Computed values

We ran r2SCAN+SOC on the (110) facet of Mo5 W4 (space group I4/mmm) (t_film = 6.7 Å) and found that its electron work function is 4.78 eV.
We ran r2SCAN+D3(BJ) on N_O in Cl1 O1 Y1 (space group R3̄m) (1 in every 8 substituted) and found that its total spin magnetic moment of the cell is 1 μ_B and its highest spin magnetic moment among all atomic sites is 0.729 μ_B.
We ran r2SCAN+rVV10 on the (010) surface of Ca2CoTeO6 (space group P21/c) (8.4 Å film) and found that its highest spin magnetic moment among all atomic sites is 2.748 μ_B.
We ran PET-OMat-S (machine-learned potential) on Rb substituting for K (site 1 of 2) in KTe (space group P-62m) (1 in 18) and found that its ΔE_sub is 0.03 eV.
We ran vdW-DF on La_Sc (13-fold site) in O1 P4 Sc5 (space group I4) (1 in every 15 substituted) (remark: doubtful: it includes the strain energy of another functional's geometry) and found that its ΔE_sub is 0.64 eV.
When Ti6CN2O3 (space group C2/m) is calculated with PBEsol, the K0 is 250 GPa.
When Al1 As2 Hf6 (space group P6̄2m) is calculated with SevenNet-l3i5 (machine-learned potential), the heat of formation is -0.59 eV/atom.
When the (11-20) surface of KLaSSe (space group R3m) (8.6 Å film) is calculated with r2SCAN+SOC (remark: doubtful: it includes the strain energy of another functional's geometry), the surface energy γ is 0.66 J/m².